In_Hf point defect close to the interface of amorphous HfO2 on amorphous In2O3, 2.2 Å deep in the a-HfO2 layer measured from interface 1, bonded to 6 O
functional: HSE
remark: one site in one model; involves a charge at which the stack's own anions bond to each other; this method missed its lab check
Fermi level above the amorphous In2O3 VBM at which charge states +1 and -1 have equal formation energy: 1.49 eV
trap depth below the conduction band of amorphous In2O3, +1/-1 transition: 0.55 eV
Fermi level above the amorphous HfO2 VBM at which charge states +1 and -1 have equal formation energy: 1.77 eV
trap depth below the conduction band of amorphous HfO2, +1/-1 transition: 3.78 eV